Calculated properties

Task: estimate the mBEEF result for orthorhombic ordered Mg0.5Hg0.25Zn0.25Se [Pmm2, No. 25].
Answer: hole conductivity effective mass (directional harmonic mean) 0.817 m₀

Q: What does DFT-PBEsol give for tetragonal ScCsO2 [P4/nmm, No. 129]?
A: The hole conductivity effective mass (directional harmonic mean) is 2.371 m₀, the Hill shear modulus is 24.97 GPa, the Young's modulus (Voigt–Reuss–Hill average) is 63.66 GPa, the C11 is 100.6 GPa and the C12 is 60.74 GPa.

Q: What does DFT-PBEsol give for orthorhombic ordered Sn0.25Ge0.25Si0.5O2 [Cmmm, No. 65]?
A: The hole conductivity effective mass (directional harmonic mean) is 1.321 m₀, the Hill shear modulus is 145.2 GPa, the Young's modulus (Voigt–Reuss–Hill average) is 364.9 GPa, the polycrystalline Poisson's ratio ν (Hill average) is 0.257 and the polycrystalline P-wave velocity is 8.901 km s⁻¹.

Task: estimate the DFT (LDA) result for tetragonal GaB4P4Sb [I-4, No. 82].
Answer: hole conductivity effective mass (directional harmonic mean) 0.352 m₀

Q: What does r2SCAN+D3(BJ) give for monoclinic ordered Mg0.5Cd0.5Te0.75S0.25 [Cm, No. 8]?
A: The hole conductivity effective mass (directional harmonic mean) is 0.391 m₀.

Q: What does hybrid DFT (HSE06) give for monoclinic Sr6Te4SSe [C2/m, No. 12]?
A: The hole conductivity effective mass (directional harmonic mean) is 0.394 m₀ and the Sr6S5Se–Sr6Te5Se mixing energy (C2/m endmembers as reference) is 23.81 meV atom⁻¹.

Task: estimate the DFT (r2SCAN) result for tetragonal ZnAgAsO4 [I-4, No. 82] (remark: doubtful).
Answer: hole conductivity effective mass (directional harmonic mean) 2.166 m₀

Task: estimate the DFT-PBEsol result for Li2ScGaTe4 [I-4] (remark: doubtful).
Answer: hole conductivity effective mass (directional harmonic mean) 0.963 m₀

Task: estimate the DFT-PBEsol result for Li4Mg2Cd2BiSb3 [Fmm2].
Answer: hole conductivity effective mass (directional harmonic mean) 0.124 m₀, Hill shear modulus 24.08 GPa, Young's modulus (Voigt–Reuss–Hill average) 60.00 GPa, largest normal-mode wavenumber at the simulation cell's Brillouin-zone center 315.2 1/cm, Li2MgCdBi2–Li2MgCdSb2 mixing energy (P-4m2 endmembers as reference) 1.576 meV atom⁻¹ and polycrystalline Poisson's ratio ν (Hill average) 0.246

Q: What does DFT (r2SCAN) give for monoclinic ordered Cs0.5Na0.5InO [Cm, No. 8]?
A: The hole conductivity effective mass (directional harmonic mean) is 2.370 m₀.

Task: estimate the DFT (LDA) result for trigonal Ca2SrSe3 [P-3m1, No. 164].
Answer: hole conductivity effective mass (directional harmonic mean) 0.371 m₀, Hill shear modulus 35.02 GPa, Young's modulus (Voigt–Reuss–Hill average) 86.63 GPa, C11 98.36 GPa and C12 28.32 GPa

Task: estimate the mTASK result for cubic ScLiC [F-43m, No. 216].
Answer: hole conductivity effective mass (directional harmonic mean) 1.008 m₀

Q: What does r2SCAN+rVV10 give for orthorhombic ordered Zn2Al0.5Ga1.5O5 [Fmm2, No. 42]?
A: The hole conductivity effective mass (directional harmonic mean) is 2.723 m₀.

Task: estimate the PBEsol+D3(BJ) result for trigonal InHgRbBr6 [P312, No. 149] (remark: doubtful).
Answer: hole conductivity effective mass (directional harmonic mean) 3.898 m₀

Q: What does DFT (r2SCAN) give for BaTiWO6 [P312]?
A: The hole conductivity effective mass (directional harmonic mean) is 1.097 m₀.

Task: estimate the DFT-PBEsol result for triclinic ordered Zn1.5Cd0.5BiPN4 [P1, No. 1] (remark: doubtful).
Answer: hole conductivity effective mass (directional harmonic mean) 0.563 m₀